Computed values

At the PET-OMat-S (machine-learned potential) level, Ag12Bi3Sn [P4/mmm] shows an elastic stiffness coefficient c44 of 21.91 GPa, an isotropic Poisson ratio (VRH) of 0.371, a polycrystalline longitudinal elastic wave velocity vl of 3.022 km s⁻¹, a polycrystalline transverse sound velocity of 1.366 km s⁻¹ and a Debye temperature (elastic) of 167.5 K.
According to MACE-MPA-0 (machine-learned potential), BaCu2Si [R3m] has an elastic stiffness coefficient c44 of 1.64 GPa and an isotropic Poisson ratio (VRH) of 0.360.
At the PET-OMAD-S (machine-learned potential) level, BaW7O9 [P4/mmm] shows an elastic stiffness coefficient c44 of 78.89 GPa, an isotropic Poisson ratio (VRH) of 0.309, a polycrystalline longitudinal elastic wave velocity vl of 5.519 km s⁻¹, a polycrystalline transverse sound velocity of 2.900 km s⁻¹ and a Debye temperature (elastic) of 422.8 K.
According to SevenNet-l3i5 (machine-learned potential), Lu2Ni4InSi3 [P-4m2] has an elastic stiffness coefficient c44 of 39.89 GPa, an isotropic Poisson ratio (VRH) of 0.371, a polycrystalline longitudinal elastic wave velocity vl of 4.692 km s⁻¹, a polycrystalline transverse sound velocity of 2.123 km s⁻¹ and a Debye temperature (elastic) of 286.4 K.
At the Stillinger-Weber (force field) level, Cd6ZnTe7 [R3m] shows an elastic stiffness coefficient c44 of 17.43 GPa, an isotropic Poisson ratio (VRH) of 0.305, a polycrystalline longitudinal elastic wave velocity vl of 3.482 km s⁻¹, a polycrystalline transverse sound velocity of 1.844 km s⁻¹ and a Debye temperature (elastic) of 191.2 K.
According to MACE-MPA-0 (machine-learned potential), CoPd4Sn5 [P4/mmm] has an elastic stiffness coefficient c44 of 7.92 GPa, an isotropic Poisson ratio (VRH) of 0.436, a polycrystalline longitudinal elastic wave velocity vl of 3.306 km s⁻¹, a polycrystalline transverse sound velocity of 1.110 km s⁻¹ and a Debye temperature (elastic) of 142.1 K.
According to MACE-MPA-0 (machine-learned potential), CrMoPt6 [P-6m2] has an elastic stiffness coefficient c44 of 65.75 GPa, an isotropic Poisson ratio (VRH) of 0.331, a polycrystalline longitudinal elastic wave velocity vl of 4.473 km s⁻¹, a polycrystalline transverse sound velocity of 2.250 km s⁻¹ and a Debye temperature (elastic) of 303.7 K.
At the SevenNet-0+D3(BJ) (machine-learned potential) level, Na2ReF6 [P-3m1] (remark: doubtful: the cell is unstable against strain in DFT) shows an elastic stiffness coefficient c44 of 1.37 GPa and an isotropic Poisson ratio (VRH) of 0.433.
At the SevenNet-0 (machine-learned potential) level, GdCuOSe [P4/nmm] shows an elastic stiffness coefficient c44 of 14.36 GPa, an isotropic Poisson ratio (VRH) of 0.358, a polycrystalline longitudinal elastic wave velocity vl of 3.920 km s⁻¹, a polycrystalline transverse sound velocity of 1.841 km s⁻¹ and a Debye temperature (elastic) of 240.0 K.
At the PET-OMat-S (machine-learned potential) level, YTlSeTe [P-6m2] shows an elastic stiffness coefficient c44 of 18.31 GPa, an isotropic Poisson ratio (VRH) of 0.263, a polycrystalline longitudinal elastic wave velocity vl of 3.039 km s⁻¹, a polycrystalline transverse sound velocity of 1.723 km s⁻¹ and a Debye temperature (elastic) of 179.1 K.
At the MACE-MPA-0 (machine-learned potential) level, CaMnF6 [P312] shows an elastic stiffness coefficient c44 of 34.59 GPa, an isotropic Poisson ratio (VRH) of 0.282, a polycrystalline longitudinal elastic wave velocity vl of 5.016 km s⁻¹, a polycrystalline transverse sound velocity of 2.765 km s⁻¹ and a Debye temperature (elastic) of 376.2 K.
At the PET-OMat-S (machine-learned potential) level, NaAlTe2 [I-42d] (remark: doubtful: it relaxed to a cell whose proportions differ from the given one's by over 8%) shows an elastic stiffness coefficient c44 of 12.50 GPa, an isotropic Poisson ratio (VRH) of 0.343, a polycrystalline longitudinal elastic wave velocity vl of 2.980 km s⁻¹, a polycrystalline transverse sound velocity of 1.458 km s⁻¹ and a Debye temperature (elastic) of 149.1 K.
At the PET-OMat-S (machine-learned potential) level, BaLaAlO4 [I4mm] shows an elastic stiffness coefficient c44 of 70.24 GPa, an isotropic Poisson ratio (VRH) of 0.273, a polycrystalline longitudinal elastic wave velocity vl of 5.989 km s⁻¹, a polycrystalline transverse sound velocity of 3.348 km s⁻¹ and a Debye temperature (elastic) of 461.3 K.
According to SevenNet-l3i5 (machine-learned potential), Ru2PtAl3 [P4/mmm] has an elastic stiffness coefficient c44 of 53.97 GPa, an isotropic Poisson ratio (VRH) of 0.370, a polycrystalline longitudinal elastic wave velocity vl of 5.422 km s⁻¹, a polycrystalline transverse sound velocity of 2.462 km s⁻¹ and a Debye temperature (elastic) of 344.5 K.
At the PET-OMat-S (machine-learned potential) level, Sc4AgNi2Cd [R-3m] shows an elastic stiffness coefficient c44 of 18.61 GPa, an isotropic Poisson ratio (VRH) of 0.382, a polycrystalline longitudinal elastic wave velocity vl of 4.434 km s⁻¹, a polycrystalline transverse sound velocity of 1.939 km s⁻¹ and a Debye temperature (elastic) of 246.4 K.
At the MACE-MPA-0 (machine-learned potential) level, Ta3Rh3Cu4 [P3m1] shows an elastic stiffness coefficient c44 of 40.16 GPa, an isotropic Poisson ratio (VRH) of 0.361, a polycrystalline longitudinal elastic wave velocity vl of 4.253 km s⁻¹, a polycrystalline transverse sound velocity of 1.984 km s⁻¹ and a Debye temperature (elastic) of 271.7 K.